compound	space group	case	theory	result
chromic iodide	-	two-dimensional crystal	PBEsol	EA 4.36 eV
Fe6Co	-	(11-20) film, about 10 Å thick ({321} on the underlying cubic axes), with Mn for the outermost Fe	r2SCAN	total magnetic moment per atom 2.75 μB per atom
tetragonal MgZr3Ti2	#123	In incorporated on the Mg sublattice (In_{Mg}), substituted fraction x = 1/4	PBEsol	substitution energy E_sub -0.81 eV
tetragonal CaYRh2	#123	(110) slab, slab thickness = 4.8 Å	r2SCAN	average nearest-neighbor distance 2.730 Å; film thickness measured between the outermost atomic centers 2.768 Å; minimum nearest-neighbour distance 2.673 Å